DFT results

1. reaction Hf(NH3)Cp2Cl* → Hf(NH3)Cp2* + Cl* on Hf/N-terminated HfN(100): harmonic transition-state theory on RPBE//rev-vdW-DF2 log10 of the forward rate constant in s⁻¹ (200 °C) 5.5, log10 of the forward rate constant in s⁻¹ (300 °C) 6.8, log10 of the forward rate constant in s⁻¹ (400 °C) 7.7, log10 of the backward rate constant in s⁻¹ (300 °C, per site at unit coverages) 6.8
2. CH₃OH* → CH₃O* + H* on Ru(0001) already carrying 2.9 × 10¹⁴ CH₂CHCH₂/cm², supercell area of 1.02 nm²: harmonic transition-state theory on r²SCAN+rVV10//rev-vdW-DF2 (remark: the same calculation in rev-vdW-DF2 missed its lab check on clean surfaces' barriers) log10 of the forward rate constant in s⁻¹ (200 °C) 7.8, log10 of the forward rate constant in s⁻¹ (300 °C) 8.4, log10 of the forward rate constant in s⁻¹ (400 °C) 8.8, log10 of the backward rate constant in s⁻¹ (300 °C, per site at unit coverages) 1.0
3. H elimination from cyclo[CH₂CH₂CHCHCH]* to give CpH* and H* over Si-terminated Mo₅Si₃(110): harmonic transition-state theory on RPBE//rev-vdW-DF2 log10 of the forward rate constant in s⁻¹ (200 °C) 6.5, log10 of the forward rate constant in s⁻¹ (300 °C) 7.6, log10 of the forward rate constant in s⁻¹ (400 °C) 8.3, log10 of the backward rate constant in s⁻¹ (300 °C, per site at unit coverages) 5.3
4. Al(CH₃CH(CH₂)CH₃)Cl₂* -> AlCl₂* + CH₃CH(CH₂)CH₃* on D023-ZrAl₃(110), Al terminated: harmonic transition-state theory on optB88-vdW//rev-vdW-DF2 (remark: the same calculation in rev-vdW-DF2 missed its lab check on barriers) log10 of the forward rate constant in s⁻¹ (200 °C) 7.4, log10 of the forward rate constant in s⁻¹ (300 °C) 8.3, log10 of the forward rate constant in s⁻¹ (400 °C) 8.9, log10 of the backward rate constant in s⁻¹ (300 °C, per site at unit coverages) 10.3, log10 of the reaction probability per collision from the gas (300 °C) 0.0
5. the reaction CHCHCCHCHCHCCH* + O* → CHCHCCHCHCHCC* + OH* on Rh(100): harmonic transition-state theory on rev-vdW-DF2 (remark: this method missed its lab check on barriers) log10 of the forward rate constant in s⁻¹ (200 °C, per site at unit coverages) 0.7, log10 of the forward rate constant in s⁻¹ (300 °C, per site at unit coverages) 2.8, log10 of the forward rate constant in s⁻¹ (400 °C, per site at unit coverages) 4.3, log10 of the backward rate constant in s⁻¹ (300 °C, per site at unit coverages) 4.6
6. Al(N(CH₃)₂)2F* → Al(N(CH₃)₂)F* + N(CH₃)₂* on the Al/Ru-terminated RuAl(110) surface: harmonic transition-state theory on r²SCAN+rVV10//rev-vdW-DF2 (remark: the same calculation in rev-vdW-DF2 missed its lab check on barriers; the slab's lower magnetic state isn't used) log10 of the forward rate constant in s⁻¹ (200 °C) 6.8, log10 of the forward rate constant in s⁻¹ (300 °C) 7.8, log10 of the forward rate constant in s⁻¹ (400 °C) 8.5, log10 of the backward rate constant in s⁻¹ (300 °C, per site at unit coverages) 10.6, log10 of the reaction probability per collision from the gas (300 °C) 0.0
7. splitting of surface-bound SiCl₄ into surface-bound SiCl₃ and one chlorine adatom on the Si termination of C54-TiSi₂(111) precovered with CH₃ at an areal density of 8.8 nm⁻², supercell area of 1.36 nm²: harmonic transition-state theory on rev-vdW-DF2 (remark: this method missed its lab check on clean surfaces' barriers; the surface itself rearranges; may include a further rebuilding of the surface; the barrier may be too low, as DFT didn't follow the whole path; may be too fast, as any rise to the separated fragments isn't counted) log10 of the forward rate constant in s⁻¹ (200 °C) -4.1, log10 of the forward rate constant in s⁻¹ (300 °C) -1.1, log10 of the forward rate constant in s⁻¹ (400 °C) 1.0, log10 of the reaction probability per collision from the gas (300 °C, if the layer doesn't block it) -14.2
8. reaction SiH₃Cl* → SiH₃* + Cl* on Si-terminated tetragonal MoSi₂(112) precovered with 1.8 C₆H₆ per nm², supercell area of 1.65 nm²: harmonic transition-state theory on rev-vdW-DF2 (remark: this method missed its lab check on clean surfaces' barriers) log10 of the forward rate constant in s⁻¹ (200 °C) 4.9, log10 of the forward rate constant in s⁻¹ (300 °C) 6.0, log10 of the forward rate constant in s⁻¹ (400 °C) 6.8, log10 of the reaction probability per collision from the gas (300 °C, if the layer doesn't block it) -5.3